Calculated properties

HSE06+D3 gives LaH2Br (space group R-3m) (at 6 GPa) a volume of 16.3 Å³ per atom.
OFR2 predicts that VCo2Zn intermetallic (space group P4/mmm) has a volume of 11.4 Å³ per atom.
r2SCAN meta-GGA predicts that Lu2Ga intermetallic (space group I4/mmm) has a volume of 23.8 Å³ per atom.
HISS predicts that Pd9Al2Cd intermetallic (space group P-3m1) has a volume of 15.0 Å³ per atom.
rev-vdW-DF2 gives Mn2FeCo intermetallic (space group Pmm2) (under an applied pressure of 4 GPa) a volume of 10.1 Å³ per atom.
r2SCAN meta-GGA predicts that SrCaAu2Zn (space group Imm2) (-1% uniaxial strain along [001]) has a volume of 24.4 Å³ per atom.
PBEsol+D3(BJ) predicts that the magnesium beryllium zinc selenide MgBe2Zn2Se5 (space group R3m) has a volume of 20.2 Å³ per atom.
rVV10 predicts that BeMgSn2As4 (space group I-42m) has a volume of 25.8 Å³ per atom.